Calculated properties

Formula & Space group & Case & expt. & Method & Remark & Result \\
\hline
β-FeSi$_2$ & - & - & formation enthalpy = -19.4 kcal/mol, or -0.28 eV/atom (β-lebeauite, 298 K) & r2SCAN meta-GGA & - & formation energy -0.28 eV per atom \\
Ru$_8$PtRh$_3$ & P1, No. 1 & near pair & - & HSE06 hybrid DFT & - & density of states within about 0.4 eV of the Fermi level 0.767 states/eV per atom \\
Cd$_2$SnPbP$_3$Sb & P1, No. 1 & - & - & PET-MAD-S 1.6 (machine-learned potential) & - & transverse speed of sound in a polycrystal 1.994 km/s; elastic Debye temperature 217.9 K \\
PNO & Cc, No. 9 & oxygen-site fluorine (FO), 1 of 12 replaced & - & GW (G0W0 from r²SCAN) & - & calculated gap between filled and empty levels 3.833 eV \\
CsTiSeS2 & P-1 & (100) surface, 16.1 Å film & - & GAM & doubtful: it includes the strain energy of another functional's geometry & surface energy 0.18 J/m² \\
Sr$_5$Al$_6$ & P-6m2, No. 187 & neutral strontium vacancy (VSr) (16-fold site), 33 atoms per supercell & - & r²SCAN-L & - & density of states within about 0.4 eV of the Fermi level 0.646 states/eV per atom \\
AlIn$_2$As$_3$ & Cmc2$_1$, No. 36 & - & - & HISS & - & mean electron effective mass 0.08 electron masses \\
Zr$_{10}$NiSnSb$_4$ & C2, No. 5 & - & - & GGA-PBEsol & - & density of states within about 0.4 eV of the Fermi level 0.879 states/eV per atom \\
(1 0 1) V$_8$Pt surface & I4/mmm, No. 139 & 8.6 Å slab & - & HSE06 hybrid DFT & - & density of states within about 0.2 eV of the Fermi level 0.722 states/eV per atom \\
CaMnF6 & C2/m & (100) surface, 11.7 Å film & - & r²SCAN+rVV10 & doubtful: it includes the strain energy of another functional's geometry & surface energy 0.40 J/m² \\
(1 0 0) K$_2$CuVSe$_4$ surface & Fddd, No. 70 & 5.5 Å slab & - & GGA-PBEsol & - & ionization potential 3.94 eV \\
Sr3BSbO3 & P63/mmc & Ge substituting for Sb, 1 in 6 & - & GGA-PBEsol & - & calculated widest gap near the Fermi level 1.647 eV; calculated gap between filled and empty levels 0.000 eV \\
NaAg$_3$ZrSe$_4$ & P-43m, No. 215 & - & - & GAM & - & mean electron effective mass 0.30 electron masses \\
(11-20) LaIrGe surface & P6$_3$/mmc, No. 194 & 8.5 Å slab & - & HSE06 hybrid DFT & - & work function 3.71 eV \\
TiTaW$_2$Mo$_4$ & R-3m, No. 166 & titanium-site niobium (NbTi), Nb doping level: 16.7% & - & r2SCAN meta-GGA & - & density of states within about 0.4 eV of the Fermi level 0.566 states/eV per atom \\
(11-20) Nb$_2$WTiC$_4$ surface & R3m, No. 160 & 6.2 Å slab & - & GGA-PBEsol & - & work function 4.12 eV \\
MgZr$_3$C$_2$ & P6$_3$/mmc, No. 194 & neutral magnesium vacancy (VMg), relative to the pure elements, supercell of 36 atoms & - & PET-OMat-S (machine-learned potential) & - & formation energy 1.54 eV \\
MnHfF6 & Fm-3m & Y substituting for Hf, 1 in 4 & - & GGA-PBEsol & - & net spin moment of the cell 19 μB; largest spin moment on one atom 4.366 μB \\
TaV$_2$MoO$_6$ & P1, No. 1 & oxygen-site fluorine (F$_{\mathrm{O}}$) (site 2 of 2), 1 of 18 replaced & - & GGA-PBEsol & doubtful & net spin moment of the cell 7.999 μB; largest spin moment on one atom 1.630 μB \\
Pb$_3$Hf$_2$SnO$_9$ & P3m1, No. 156 & oxygen-site nitrogen (NO) (site 2 of 3), 1 of 18 replaced & - & r2SCAN meta-GGA & - & lattice constant a 5.842 Å; lattice constant c 7.250 Å; mean distance from the doped site to its 2 nearest neighbours 2.182 Å; change in volume per atom 0.842 % \\
(0 1 0) Ba$_5$SnS$_6$ surface & C2/m, No. 12 & 19.9 Å slab & - & r2SCAN meta-GGA & - & ionization potential 3.12 eV \\
Ga2SeS & - & I substituting for Se in a sheet, 1 in 8 & - & GGA-PBEsol & doubtful & ionization potential 4.38 eV \\
La$_4$YSe$_5$ & I4/mmm, No. 139 & - & - & HSE06 hybrid DFT & - & density of states within about 0.2 eV of the Fermi level 0.478 states/eV per atom \\
PbGeI4 & C2/m & Al substituting for Pb, 25% Al & - & r2SCAN meta-GGA & - & net spin moment of the cell 1 μB; largest spin moment on one atom 0.446 μB \\